Calculated properties

ScGe2SbTe5 (P3m1, #156) / rev-vdW-DF2 / direction-averaged hole mass m_h (harmonic mean) 0.129 mₑ